DFT (r2SCAN) predicts that the recoil ejection of SiF3 from the surface of Si0.5Ge0.5(100)-(2×1), with one H on each dimer atom, then modified (H replaced by F: 4.9 per nm²) (SiF3 recoiling as a unit along the outward normal, bound to the surface by 1 Si–Ge bond, its Si initially 0.89 Å below the uppermost atom, 1.22 nm² supercell at 0 K) (remark: not checked against measurements) has a single-point removal energy of neutral SiF3 with no geometry optimization of 2.89 eV.
DFT (r2SCAN) predicts that the recoil ejection of H from the surface of amorphous SiO2 with 4.1 Si-CH3 per nm² (outermost H coordinated to 1 C of the surface, kicked straight out along the normal, lateral cell area 1.45 nm², 0 K) (remark: not checked against measurements; a learned potential made the glass) has an energy cost of removing a neutral hydrogen atom with all atomic positions fixed of 4.81 eV.
PBEsol on r2SCAN geometries gives the recoil ejection of Cl from the surface of HCl-modified H:Si(100)-(2×1) (1.7 added HCl/nm², originally one H per dimer atom) (outermost Cl coordinated to 1 Si of the surface, kicked straight out along the normal, lateral cell area 1.18 nm², 0 K) (remark: the same calculation in r2SCAN missed its lab check on differences between elements' cohesive energies) an energy cost of removing a neutral chlorine atom with all atomic positions fixed of 4.37 eV.
HSE06 on r2SCAN geometries predicts that the recoil ejection of Cl from the surface of chlorinated monoclinic HfO2(-111), with 2.3 terminal Cl and 6.9 bridging Cl per nm² (outermost Cl coordinated to 1 Hf of the surface, kicked straight out along the normal, lateral cell area 1.31 nm², 0 K) (remark: not checked against measurements) has an energy cost of removing a neutral chlorine atom with all atomic positions fixed of 5.23 eV.